Simulation summary

AlGaNP (Pm), 1 + 1 superlattice
functional: PET-MAD-S 1.6 (machine-learned potential)
volume: 15.2 Å³/atom

SnAlZnNa6 (Cm), 1 + 1 superlattice
functional: SevenNet-l3i5 (machine-learned potential)
volume: 28.4 Å³/atom

ordered Sn0.5Ge0.5SSe (P3m1), 2 + 2 superlattice
functional: PET-MAD-S 1.6+D3(BJ) (machine-learned potential)
volume: 22.8 Å³/atom

Ga2V4PN (P-3m1), 1 + 1 superlattice
functional: DFT-PBE
volume: 13.3 Å³/atom

ordered In0.75Ga0.25As0.5P0.5 (R3m), 1 + 1 superlattice
functional: PBE+D3(BJ)
volume: 26.1 Å³/atom

ordered InAl0.5Ga0.5NAs (Pmm2), 2 + 2 superlattice
functional: BLYP
volume: 20.5 Å³/atom

SnGe2 (Imma)
functional: GFN1-xTB (tight binding)
volume: 26.7 Å³/atom

BiCd2Ba2AsF2 (P2_1/m), 2 + 2 superlattice
functional: PET-MAD-S 1.6 (machine-learned potential)
volume: 25.1 Å³/atom